## saddle-point configuration for an inward F hop at the (Si,Ti)-terminated TiSi(210) surface, axes b < c < a, 1.0 F atoms/nm², between its most stable site up to 2.15 Å deep and that 2.15 to 4.3 Å deep
rev-vdW-DF2 results
remark: the saddle leads to a state with a displaced host atom
largest displacement of a host atom: 1.14 Å
strain energy of the host lattice: 2.78 eV

## transition state for diffusion of F into the Si-terminated hexagonal MoSi2(10-11) surface, most weakly bound F adatom at a coverage of 5.6 atoms/nm² (4 per cell), the rest remaining adsorbed, between its most stable surface site and its most stable subsurface site within 2.15 Å of the surface
rev-vdW-DF2 results
remark: the saddle leads to a state with another adatom moved
largest displacement of a host atom (in the cell, from all its F atoms together): 0.89 Å
strain energy of the host lattice (in the cell, from all its F atoms together): 3.44 eV

## interstitial H in the subsurface of ferromagnetic Ni(111), weakest-bound H at 10.5 atoms/nm² (5/cell), most stable site at 2.15–4.3 Å depth, others still adsorbed
rev-vdW-DF2 results
largest displacement of a host atom (in the cell, from all its H atoms together): 0.09 Å
strain energy of the host lattice (in the cell, from all its H atoms together): 0.12 eV

## activated complex for carbon diffusion into the silicon-terminated (021) face of ZrSi2, axes c < a < b, 1.6 C atoms/nm², between its most stable site on the surface and that up to 2.58 Å deep
rev-vdW-DF2 results
largest displacement of a host atom: 0.75 Å
strain energy of the host lattice: 0.91 eV

## saddle-point configuration for an inward Cl hop at the (Si,Ti)-terminated Ti5Si3(0001) surface, Cl coverage 2.1 atoms/nm², between the most stable surface site and the most stable subsurface site up to 2.15 Å deep
rev-vdW-DF2 results
largest displacement of a host atom: 0.38 Å
strain energy of the host lattice: 1.01 eV

## subsurface interstitial S under the Pd(100) surface, 1.6 S atoms/nm², most stable site up to 2.15 Å deep
rev-vdW-DF2 results
remark: a host atom moved far off its site
largest displacement of a host atom: 1.27 Å
strain energy of the host lattice: 1.77 eV